Compound & Functional & Remark & Result & experimental value \\
\hline
alpha-Y & PET-OMat-S (machine-learned potential) & without LO-TO splitting & highest zone-center phonon frequency 141 cm⁻¹ & - \\
manganochromite (Cr2MnO4) & r2SCAN & - & net magnetic moment 0.14 μB per atom & saturation moment per atom 0.166 μB (spinel) \\